First-principles data

Calculations on a Si atom (bonded to 2 O at 1.61 to 1.63 Å and 2 C at 1.89 to 1.92 Å; bonded to the added C; 0.8 Å into the amorphous SiO2 from the interface) at interstitial C (charge 0; 0.8 Å into the amorphous SiO2 from the interface) in a stack of SiO2 on 4H-SiC(11-20) with HSE (remark: one small model of the interface; atoms move off their sites) yield a ground-state IAO charge of Si of 1.46 e.
With HSE, we obtain for a Si atom (bonded to 3 Si at 2.31 to 2.33 Å; 0.9 Å from the defect's centre; 2.6 Å into the Si from the interface) at a regular Si-Si bond with added H (charge 0; spin moment 1 μB; 1.8 Å into the Si from the interface) in a stack of SiO2/Si(001) stack (structure 2) (remark: one small model of the interface; atoms move off their sites; the passivant doesn't stay bonded at the defect; the named bond stays whole, and another breaks) a ground-state IAO charge of Si of -0.11 e.